Calculated properties

Within hybrid DFT (HSE06), BeMgSe$_2$ in I$\bar{4}$2d, No. 122 (temperature: 300) is found to have a κ$_L$ along the highest-κ$_L$ direction (BTE, HSE06, 300 K) of 20.11 W m⁻¹ K⁻¹, an isotopically pure mean κ$_L$ at 300 K (HSE06, BTE) of 21.15 W m⁻¹ K⁻¹, a fraction of the scattering of heat-carrying phonons arising from four-phonon (4ph) processes in an HSE06 Boltzmann transport calculation at 300 K of 7.3 %, a thermal-conductivity-weighted median phonon mean free path at 300 K from HSE06 BTE calculations of 122.8 nm, a BTE-calculated a-axis lattice thermal conductivity κ$_L$ at T = 300 K at the HSE06 level of 20.11 W m⁻¹ K⁻¹ and a κ$_{lat}$ along the b axis at 300 K from the phonon Boltzmann equation in HSE06 of 20.11 W m⁻¹ K⁻¹.

BeGaB in F-43m (temperature: 300) was studied in hybrid DFT (HSE06), where its κ$_L$ along the highest-κ$_L$ direction (BTE, HSE06, 300 K) equals 19.92 W m⁻¹ K⁻¹, its isotopically pure mean κ$_L$ at 300 K (HSE06, BTE) equals 21.22 W m⁻¹ K⁻¹, its fraction of the scattering of heat-carrying phonons arising from four-phonon (4ph) processes in an HSE06 Boltzmann transport calculation at 300 K equals 10.0 %, its thermal-conductivity-weighted median phonon mean free path at 300 K from HSE06 BTE calculations equals 39.6 nm, its BTE-calculated a-axis lattice thermal conductivity κ$_L$ at T = 300 K at the HSE06 level equals 19.92 W m⁻¹ K⁻¹ and its κ$_{lat}$ along the b axis at 300 K from the phonon Boltzmann equation in HSE06 equals 19.92 W m⁻¹ K⁻¹.

Ga$_3$NaP$_4$Sn in P3m1, No. 156 (temperature: 300) was studied in hybrid DFT (HSE06), where its κ$_L$ along the highest-κ$_L$ direction (BTE, HSE06, 300 K) equals 11.24 W m⁻¹ K⁻¹, its isotopically pure mean κ$_L$ at 300 K (HSE06, BTE) equals 8.31 W m⁻¹ K⁻¹, its fraction of the scattering of heat-carrying phonons arising from four-phonon (4ph) processes in an HSE06 Boltzmann transport calculation at 300 K equals 17.4 %, its thermal-conductivity-weighted median phonon mean free path at 300 K from HSE06 BTE calculations equals 42.7 nm, its BTE-calculated a-axis lattice thermal conductivity κ$_L$ at T = 300 K at the HSE06 level equals 11.24 W m⁻¹ K⁻¹ and its κ$_{lat}$ along the b axis at 300 K from the phonon Boltzmann equation in HSE06 equals 11.24 W m⁻¹ K⁻¹.

Within hybrid DFT (HSE06), GeN$_2$Si$_2$ in Cmc2$_1$, No. 36 (temperature: 300) is found to have a κ$_L$ along the highest-κ$_L$ direction (BTE, HSE06, 300 K) of 63.28 W m⁻¹ K⁻¹, an isotopically pure mean κ$_L$ at 300 K (HSE06, BTE) of 53.68 W m⁻¹ K⁻¹, a fraction of the scattering of heat-carrying phonons arising from four-phonon (4ph) processes in an HSE06 Boltzmann transport calculation at 300 K of 4.0 %, a thermal-conductivity-weighted median phonon mean free path at 300 K from HSE06 BTE calculations of 227.9 nm, a BTE-calculated a-axis lattice thermal conductivity κ$_L$ at T = 300 K at the HSE06 level of 38.33 W m⁻¹ K⁻¹ and a κ$_{lat}$ along the b axis at 300 K from the phonon Boltzmann equation in HSE06 of 46.29 W m⁻¹ K⁻¹.

GaO$_4$Sb in P$\bar{4}$2$_1$m, No. 113 (temperature: 300) was studied in hybrid DFT (HSE06), where its κ$_L$ along the highest-κ$_L$ direction (BTE, HSE06, 300 K) equals 26.68 W m⁻¹ K⁻¹, its isotopically pure mean κ$_L$ at 300 K (HSE06, BTE) equals 24.88 W m⁻¹ K⁻¹, its fraction of the scattering of heat-carrying phonons arising from four-phonon (4ph) processes in an HSE06 Boltzmann transport calculation at 300 K equals 3.2 %, its thermal-conductivity-weighted median phonon mean free path at 300 K from HSE06 BTE calculations equals 64.1 nm, its BTE-calculated a-axis lattice thermal conductivity κ$_L$ at T = 300 K at the HSE06 level equals 23.54 W m⁻¹ K⁻¹ and its κ$_{lat}$ along the b axis at 300 K from the phonon Boltzmann equation in HSE06 equals 23.54 W m⁻¹ K⁻¹.

Within hybrid DFT (HSE06), AgBaLuTe$_3$ in Cmcm, No. 63 (temperature: 300) is found to have a κ$_L$ along the highest-κ$_L$ direction (BTE, HSE06, 300 K) of 1.56 W m⁻¹ K⁻¹, an isotopically pure mean κ$_L$ at 300 K (HSE06, BTE) of 1.09 W m⁻¹ K⁻¹, a fraction of the scattering of heat-carrying phonons arising from four-phonon (4ph) processes in an HSE06 Boltzmann transport calculation at 300 K of 12.2 %, a thermal-conductivity-weighted median phonon mean free path at 300 K from HSE06 BTE calculations of 16.8 nm, a BTE-calculated a-axis lattice thermal conductivity κ$_L$ at T = 300 K at the HSE06 level of 1.56 W m⁻¹ K⁻¹ and a κ$_{lat}$ along the b axis at 300 K from the phonon Boltzmann equation in HSE06 of 0.76 W m⁻¹ K⁻¹.

Ge$_2$O$_6$Sn in P4$_2$/mnm, No. 136 (temperature: 300) was studied in hybrid DFT (HSE06), where its κ$_L$ along the highest-κ$_L$ direction (BTE, HSE06, 300 K) equals 28.59 W m⁻¹ K⁻¹, its isotopically pure mean κ$_L$ at 300 K (HSE06, BTE) equals 25.80 W m⁻¹ K⁻¹, its fraction of the scattering of heat-carrying phonons arising from four-phonon (4ph) processes in an HSE06 Boltzmann transport calculation at 300 K equals 2.3 %, its thermal-conductivity-weighted median phonon mean free path at 300 K from HSE06 BTE calculations equals 66.6 nm, its BTE-calculated a-axis lattice thermal conductivity κ$_L$ at T = 300 K at the HSE06 level equals 22.75 W m⁻¹ K⁻¹ and its κ$_{lat}$ along the b axis at 300 K from the phonon Boltzmann equation in HSE06 equals 22.75 W m⁻¹ K⁻¹.

Within hybrid DFT (HSE06), YCo3O6 in C2/m (temperature: 300) is found to have a κ$_L$ along the highest-κ$_L$ direction (BTE, HSE06, 300 K) of 49.15 W m⁻¹ K⁻¹, an isotopically pure mean κ$_L$ at 300 K (HSE06, BTE) of 34.95 W m⁻¹ K⁻¹, a fraction of the scattering of heat-carrying phonons arising from four-phonon (4ph) processes in an HSE06 Boltzmann transport calculation at 300 K of 3.7 %, a thermal-conductivity-weighted median phonon mean free path at 300 K from HSE06 BTE calculations of 39.6 nm, a BTE-calculated a-axis lattice thermal conductivity κ$_L$ at T = 300 K at the HSE06 level of 49.13 W m⁻¹ K⁻¹ and a κ$_{lat}$ along the b axis at 300 K from the phonon Boltzmann equation in HSE06 of 39.00 W m⁻¹ K⁻¹.

BeMgS$_2$ in P4$_1$2$_1$2, No. 92 was studied in hybrid DFT (HSE06), where its κ$_L$ along the highest-κ$_L$ direction (BTE, HSE06, 300 K) equals 16.84 W m⁻¹ K⁻¹.

O$_6$RbTeV in Ima2, No. 46 (temperature: 300) was studied in hybrid DFT (HSE06), where its κ$_L$ along the highest-κ$_L$ direction (BTE, HSE06, 300 K) equals 2.61 W m⁻¹ K⁻¹, its isotopically pure mean κ$_L$ at 300 K (HSE06, BTE) equals 2.01 W m⁻¹ K⁻¹, its fraction of the scattering of heat-carrying phonons arising from four-phonon (4ph) processes in an HSE06 Boltzmann transport calculation at 300 K equals 11.5 %, its thermal-conductivity-weighted median phonon mean free path at 300 K from HSE06 BTE calculations equals 2.7 nm, its BTE-calculated a-axis lattice thermal conductivity κ$_L$ at T = 300 K at the HSE06 level equals 2.61 W m⁻¹ K⁻¹ and its κ$_{lat}$ along the b axis at 300 K from the phonon Boltzmann equation in HSE06 equals 1.89 W m⁻¹ K⁻¹.

Ga$_3$KP$_4$Zn in P3m1, No. 156 (temperature: 300) was studied in hybrid DFT (HSE06), where its κ$_L$ along the highest-κ$_L$ direction (BTE, HSE06, 300 K) equals 14.67 W m⁻¹ K⁻¹, its isotopically pure mean κ$_L$ at 300 K (HSE06, BTE) equals 11.04 W m⁻¹ K⁻¹, its fraction of the scattering of heat-carrying phonons arising from four-phonon (4ph) processes in an HSE06 Boltzmann transport calculation at 300 K equals 11.3 %, its thermal-conductivity-weighted median phonon mean free path at 300 K from HSE06 BTE calculations equals 44.5 nm, its BTE-calculated a-axis lattice thermal conductivity κ$_L$ at T = 300 K at the HSE06 level equals 14.67 W m⁻¹ K⁻¹ and its κ$_{lat}$ along the b axis at 300 K from the phonon Boltzmann equation in HSE06 equals 14.67 W m⁻¹ K⁻¹.

Within hybrid DFT (HSE06), MnS$_2$Zn in P$\bar{4}$m2, No. 115 (temperature: 300) (remark: without scattering by spins) is found to have a κ$_L$ along the highest-κ$_L$ direction (BTE, HSE06, 300 K) of 24.53 W m⁻¹ K⁻¹, an isotopically pure mean κ$_L$ at 300 K (HSE06, BTE) of 25.32 W m⁻¹ K⁻¹, a BTE-calculated a-axis lattice thermal conductivity κ$_L$ at T = 300 K at the HSE06 level of 24.53 W m⁻¹ K⁻¹, a κ$_{lat}$ along the b axis at 300 K from the phonon Boltzmann equation in HSE06 of 24.53 W m⁻¹ K⁻¹ and a κ$_L$,c (300 K, BTE, HSE06) of 23.85 W m⁻¹ K⁻¹.

In the lab, O2Ti (phase not stated) shows a thermal conductivity of 8.3 W/(m K) (in the basal plane, 250 K). Within hybrid DFT (HSE06), O$_2$Ti in C2/m, No. 12 (temperature: 300) is found to have a κ$_L$ along the highest-κ$_L$ direction (BTE, HSE06, 300 K) of 9.83 W m⁻¹ K⁻¹, an isotopically pure mean κ$_L$ at 300 K (HSE06, BTE) of 6.93 W m⁻¹ K⁻¹, a fraction of the scattering of heat-carrying phonons arising from four-phonon (4ph) processes in an HSE06 Boltzmann transport calculation at 300 K of 7.7 %, a thermal-conductivity-weighted median phonon mean free path at 300 K from HSE06 BTE calculations of 54.6 nm, a BTE-calculated a-axis lattice thermal conductivity κ$_L$ at T = 300 K at the HSE06 level of 3.67 W m⁻¹ K⁻¹ and a κ$_{lat}$ along the b axis at 300 K from the phonon Boltzmann equation in HSE06 of 9.83 W m⁻¹ K⁻¹.

Within hybrid DFT (HSE06), As$_3$B$_4$P in I$\bar{4}$2m, No. 121 is found to have a κ$_L$ along the highest-κ$_L$ direction (BTE, HSE06, 300 K) of 361.70 W m⁻¹ K⁻¹.

Within hybrid DFT (HSE06), weberite O$_7$Pb$_2$Sb$_2$ in Ima2, No. 46 (temperature: 300) is found to have a κ$_L$ along the highest-κ$_L$ direction (BTE, HSE06, 300 K) of 2.02 W m⁻¹ K⁻¹, an isotopically pure mean κ$_L$ at 300 K (HSE06, BTE) of 1.75 W m⁻¹ K⁻¹, a fraction of the scattering of heat-carrying phonons arising from four-phonon (4ph) processes in an HSE06 Boltzmann transport calculation at 300 K of 17.3 %, a thermal-conductivity-weighted median phonon mean free path at 300 K from HSE06 BTE calculations of 3.2 nm, a BTE-calculated a-axis lattice thermal conductivity κ$_L$ at T = 300 K at the HSE06 level of 2.02 W m⁻¹ K⁻¹ and a κ$_{lat}$ along the b axis at 300 K from the phonon Boltzmann equation in HSE06 of 1.57 W m⁻¹ K⁻¹.

Within hybrid DFT (HSE06), AsGe in Pbam, No. 55 (temperature: 300) is found to have a κ$_L$ along the highest-κ$_L$ direction (BTE, HSE06, 300 K) of 35.52 W m⁻¹ K⁻¹, an isotopically pure mean κ$_L$ at 300 K (HSE06, BTE) of 17.05 W m⁻¹ K⁻¹, a fraction of the scattering of heat-carrying phonons arising from four-phonon (4ph) processes in an HSE06 Boltzmann transport calculation at 300 K of 8.6 %, a thermal-conductivity-weighted median phonon mean free path at 300 K from HSE06 BTE calculations of 178.3 nm, a BTE-calculated a-axis lattice thermal conductivity κ$_L$ at T = 300 K at the HSE06 level of 4.48 W m⁻¹ K⁻¹ and a κ$_{lat}$ along the b axis at 300 K from the phonon Boltzmann equation in HSE06 of 8.66 W m⁻¹ K⁻¹.

AgBe3AlO5 in R3m (temperature: 300) was studied in hybrid DFT (HSE06), where its κ$_L$ along the highest-κ$_L$ direction (BTE, HSE06, 300 K) equals 86.90 W m⁻¹ K⁻¹, its isotopically pure mean κ$_L$ at 300 K (HSE06, BTE) equals 63.57 W m⁻¹ K⁻¹, its fraction of the scattering of heat-carrying phonons arising from four-phonon (4ph) processes in an HSE06 Boltzmann transport calculation at 300 K equals 6.0 %, its thermal-conductivity-weighted median phonon mean free path at 300 K from HSE06 BTE calculations equals 38.3 nm, its BTE-calculated a-axis lattice thermal conductivity κ$_L$ at T = 300 K at the HSE06 level equals 86.90 W m⁻¹ K⁻¹ and its κ$_{lat}$ along the b axis at 300 K from the phonon Boltzmann equation in HSE06 equals 86.90 W m⁻¹ K⁻¹.

hexagonal GaO$_3$Y in P6$_3$cm, No. 185 (temperature: 300) was studied in hybrid DFT (HSE06), where its κ$_L$ along the highest-κ$_L$ direction (BTE, HSE06, 300 K) equals 13.48 W m⁻¹ K⁻¹, its isotopically pure mean κ$_L$ at 300 K (HSE06, BTE) equals 10.43 W m⁻¹ K⁻¹, its fraction of the scattering of heat-carrying phonons arising from four-phonon (4ph) processes in an HSE06 Boltzmann transport calculation at 300 K equals 4.0 %, its thermal-conductivity-weighted median phonon mean free path at 300 K from HSE06 BTE calculations equals 89.9 nm, its BTE-calculated a-axis lattice thermal conductivity κ$_L$ at T = 300 K at the HSE06 level equals 8.75 W m⁻¹ K⁻¹ and its κ$_{lat}$ along the b axis at 300 K from the phonon Boltzmann equation in HSE06 equals 8.75 W m⁻¹ K⁻¹.

Within hybrid DFT (HSE06), B$_2$O$_6$UV in R$\bar{3}$, No. 148 (temperature: 300, grain: 50) (remark: without scattering by spins) is found to have a κ$_L$ along the highest-κ$_L$ direction (BTE, HSE06, 300 K) of 8.50 W m⁻¹ K⁻¹, an isotopically pure mean κ$_L$ at 300 K (HSE06, BTE) of 8.10 W m⁻¹ K⁻¹, a BTE-calculated a-axis lattice thermal conductivity κ$_L$ at T = 300 K at the HSE06 level of 8.50 W m⁻¹ K⁻¹, a κ$_{lat}$ along the b axis at 300 K from the phonon Boltzmann equation in HSE06 of 8.50 W m⁻¹ K⁻¹ and a κ$_L$,c (300 K, BTE, HSE06) of 7.08 W m⁻¹ K⁻¹.

Within hybrid DFT (HSE06), LiYF4 in I41/a is found to have a κ$_L$ along the highest-κ$_L$ direction (BTE, HSE06, 300 K) of 6.21 W m⁻¹ K⁻¹.

CuF$_6$Os in P$\bar{1}$, No. 2 (temperature: 300) was studied in hybrid DFT (HSE06) (remark: without scattering by spins), where its κ$_L$ along the highest-κ$_L$ direction (BTE, HSE06, 300 K) equals 5.88 W m⁻¹ K⁻¹, its isotopically pure mean κ$_L$ at 300 K (HSE06, BTE) equals 3.87 W m⁻¹ K⁻¹, its BTE-calculated a-axis lattice thermal conductivity κ$_L$ at T = 300 K at the HSE06 level equals 4.27 W m⁻¹ K⁻¹, its κ$_{lat}$ along the b axis at 300 K from the phonon Boltzmann equation in HSE06 equals 2.78 W m⁻¹ K⁻¹ and its κ$_L$,c (300 K, BTE, HSE06) equals 5.86 W m⁻¹ K⁻¹.

As$_4$BaCs$_4$O$_{12}$Sr$_3$ in P3, No. 143 was studied in hybrid DFT (HSE06), where its κ$_L$ along the highest-κ$_L$ direction (BTE, HSE06, 300 K) equals 1.04 W m⁻¹ K⁻¹.

Al$_3$CN$_3$Si in Pmn2$_1$, No. 31 (temperature: 300) was studied in hybrid DFT (HSE06), where its κ$_L$ along the highest-κ$_L$ direction (BTE, HSE06, 300 K) equals 182.99 W m⁻¹ K⁻¹, its isotopically pure mean κ$_L$ at 300 K (HSE06, BTE) equals 182.38 W m⁻¹ K⁻¹, its fraction of the scattering of heat-carrying phonons arising from four-phonon (4ph) processes in an HSE06 Boltzmann transport calculation at 300 K equals 1.6 %, its thermal-conductivity-weighted median phonon mean free path at 300 K from HSE06 BTE calculations equals 283.1 nm, its BTE-calculated a-axis lattice thermal conductivity κ$_L$ at T = 300 K at the HSE06 level equals 177.19 W m⁻¹ K⁻¹ and its κ$_{lat}$ along the b axis at 300 K from the phonon Boltzmann equation in HSE06 equals 181.58 W m⁻¹ K⁻¹.

Within hybrid DFT (HSE06), Ag2BeSiO4 in Pc (temperature: 300) is found to have a κ$_L$ along the highest-κ$_L$ direction (BTE, HSE06, 300 K) of 2.71 W m⁻¹ K⁻¹, an isotopically pure mean κ$_L$ at 300 K (HSE06, BTE) of 2.62 W m⁻¹ K⁻¹, a fraction of the scattering of heat-carrying phonons arising from four-phonon (4ph) processes in an HSE06 Boltzmann transport calculation at 300 K of 20.9 %, a thermal-conductivity-weighted median phonon mean free path at 300 K from HSE06 BTE calculations of 23.5 nm, a BTE-calculated a-axis lattice thermal conductivity κ$_L$ at T = 300 K at the HSE06 level of 2.69 W m⁻¹ K⁻¹ and a κ$_{lat}$ along the b axis at 300 K from the phonon Boltzmann equation in HSE06 of 2.71 W m⁻¹ K⁻¹.